{"formula": "ferroelectric orthorhombic HfO₂", "case": "H incorporated on the O sublattice (H_O), at the 4a Wyckoff position with 4 Hf + 3 O neighbours, average distance 2.33 Å", "xc": "DD-RSH-CAM", "remark": "this charge state isn't settled", "distance from the H atom to its nearest neighbour, Hf (charge -3) [Å]": 1.98, "displacement of the H atom from the lattice site (charge -3) [Å]": 1.50}
{"formula": "HfSiO4", "sg": "I41/amd", "case": "H on O's site", "xc": "HSE06 hybrid DFT", "remark": "this charge state isn't settled", "distance from the H atom to its nearest neighbour, Hf (charge -2) [Å]": 1.86, "displacement of the H atom from the lattice site (charge -2) [Å]": 1.07, "distance from the H atom to its nearest neighbour, Si (charge -3) [Å]": 1.77, "displacement of the H atom from the lattice site (charge -3) [Å]": 1.08}